crystal & system & theory & remark & result \\
\hline
amorphous Si₃N₄, surface groups: 4.3 NH₂/nm² + 4.3 NH/nm² & reaction N-H* + MoCl5 → N-MoCl4* + HCl at a full inhibitor layer of hexafluoroacetylacetone (enol) (bound by Hhfac + NH2* → C5HO2F6* + NH3; 1.7 per nm²), lateral cell area 1.16 nm², under 10 Pa of gas & transition-state theory on r2SCAN+rVV10 & not checked against measurements; its edge-sharing tetrahedra may be unusually reactive; one patch of a glass that a learned potential made; the slab has a lower form; with estimated vibrations & log10 of the net turnover frequency in s⁻¹ at 250 °C, neglecting competing reactions -7.1; log10 of the net turnover frequency in s⁻¹ at 400 °C, neglecting competing reactions -5.8; log10 of the net turnover frequency in s⁻¹ at 550 °C, neglecting competing reactions -4.9 \\
W (110), bare & reaction Hf(NMe2)4 → Hf(NMe2)3* + NMe2* (Hf(NMe2)4 = tetrakis(dimethylamido)hafnium) at a full inhibitor layer of 1,3-dimethylimidazol-2-ylidene (bound by IMe → C5H7N2* + ½ H2; 3.4 per nm²), less one molecule per cell,, lateral cell area 1.48 nm², under 10 Pa of gas & transition-state theory on optB88-vdW//r2SCAN+rVV10 & not checked against measurements; the product can fall back, so it assumes a further step that takes 1 s; with estimated vibrations & log10 of the net turnover frequency in s⁻¹ at 150 °C, neglecting competing reactions -26.2; log10 of the net turnover frequency in s⁻¹ at 250 °C, neglecting competing reactions -25.0; log10 of the net turnover frequency in s⁻¹ at 350 °C, neglecting competing reactions -24.1 \\
amorphous HfO₂ film surface with an areal OH density of 6.7/nm² & reaction O-H* + HfCp(NMe2)3 → O-Hf(C5H5)(NMe2)2* + HNMe2 (HfCp(NMe2)3 = (cyclopentadienyl)tris(dimethylamido)hafnium) at a full inhibitor layer of isopropanol (bound by iPrOH + OH* → C3H7O* + H2O; 5.0 per nm²), lateral cell area 1.19 nm², under 10 Pa of gas & transition-state theory on optB88-vdW//r2SCAN+rVV10 & not checked against measurements; a surface atom is drawn up, over an unknown barrier; from a constrained structure, not a true saddle; one patch of a glass that a learned potential made; the final products' energy is unknown; with estimated vibrations & log10 of the net turnover frequency in s⁻¹ at 150 °C, neglecting competing reactions -72.3; log10 of the net turnover frequency in s⁻¹ at 250 °C, neglecting competing reactions -59.8; log10 of the net turnover frequency in s⁻¹ at 350 °C, neglecting competing reactions -51.4 \\
amorphous SiO₂ film surface with an areal OH density of 4.1/nm² & reaction O-H* + MoCl5 → O-MoCl4* + HCl at a full inhibitor layer of butyl(dimethylamino)dimethylsilane (bound by SiMe2(nBu)(NMe2) + H* → SiC6H15* + C2H7N; 2.1 per nm²), lateral cell area 1.45 nm², under 10 Pa of gas & transition-state theory on HSE06-D3(BJ)//r2SCAN+rVV10 & not checked against measurements; from a constrained structure, not a true saddle; one patch of a glass that a learned potential made; the slab has a lower form; with estimated vibrations & log10 of the net turnover frequency in s⁻¹ at 250 °C, neglecting competing reactions -4.7; log10 of the net turnover frequency in s⁻¹ at 400 °C, neglecting competing reactions -3.8; log10 of the net turnover frequency in s⁻¹ at 550 °C, neglecting competing reactions -3.2 \\
Ru (0001), bare & reaction RuO4 → RuO3* + O* at a full inhibitor layer of methanesulfonic acid (bound by MeSO3H → CH3SO3* + ½ H2; 5.7 per nm²), lateral cell area 1.57 nm², under 10 Pa of gas & transition-state theory on optB88-vdW//r2SCAN+rVV10 & not checked against measurements; each molecule is taken to wait as the bound ion; from a constrained structure, not a true saddle; includes a rearrangement of the surface; the adsorbed precursor is ionized, so this holds only at about one per cell; the inhibitors move aside, over an unknown barrier; the top may be a constrained point on the way into the layer; with estimated vibrations & log10 of the net turnover frequency in s⁻¹ at 150 °C, neglecting competing reactions -19.2; log10 of the net turnover frequency in s⁻¹ at 250 °C, neglecting competing reactions -13.2; log10 of the net turnover frequency in s⁻¹ at 350 °C, neglecting competing reactions -9.2 \\
Ir (111), bare & reaction MoOCl4 → MoOCl3* + Cl*, lateral cell area 1.02 nm², under 10 Pa of gas & transition-state theory on rev-vdW-DF2//r2SCAN+rVV10 & this method missed its lab check on sticking probabilities; a lower, reacted state exists; other bonds change too; the adsorbed molecule has a nearly broken bond; the product can fall back, so it assumes a further step that takes 1 s & log10 of the net turnover frequency in s⁻¹ at 150 °C, neglecting competing reactions 2.0; log10 of the net turnover frequency in s⁻¹ at 250 °C, neglecting competing reactions 1.7; log10 of the net turnover frequency in s⁻¹ at 350 °C, neglecting competing reactions 1.5; log10 of the net turnover frequency in s⁻¹ at 450 °C, neglecting competing reactions 1.3 \\
Si(100)-(2×1) surface with one OH and one H per dimer and all OH groups aligned on one side of the row & reaction O-[C3H9Si]* + Ru(EtCp)2 → O-Ru(EtCp)* + [C3H9Si]EtCp (Ru(EtCp)2 = bis(ethylcyclopentadienyl)ruthenium) at a full inhibitor layer of (dimethylamino)trimethylsilane (bound by SiMe3(NMe2) + H* → SiC3H9* + C2H7N; 3.4 per nm²), less one molecule per cell,, lateral cell area 1.18 nm², under 10 Pa of gas & transition-state theory on optB88-vdW//r2SCAN+rVV10 & not checked against measurements; from a constrained structure, not a true saddle; the final products' energy is unknown; with estimated vibrations & log10 of the net turnover frequency in s⁻¹ at 150 °C, neglecting competing reactions -48.3; log10 of the net turnover frequency in s⁻¹ at 250 °C, neglecting competing reactions -39.6; log10 of the net turnover frequency in s⁻¹ at 350 °C, neglecting competing reactions -33.8 \\
monoclinic ZrO₂(1̄11), hydroxylated (4.5 bridging OH per nm²) & reaction butanal → butanal* (bound by its C and its O), lateral cell area 1.33 nm², under 10 Pa of gas & transition-state theory on optB88-vdW//r2SCAN+rVV10 & r2SCAN+rVV10 missed its lab check on sticking probabilities; includes a rearrangement of the surface; the product can fall back, so it assumes a further step that takes 1 s; with estimated vibrations & log10 of the net turnover frequency in s⁻¹ at 150 °C, neglecting competing reactions -3.1; log10 of the net turnover frequency in s⁻¹ at 250 °C, neglecting competing reactions -5.2; log10 of the net turnover frequency in s⁻¹ at 350 °C, neglecting competing reactions -6.7; log10 of the net turnover frequency in s⁻¹ at 450 °C, neglecting competing reactions -7.8 \\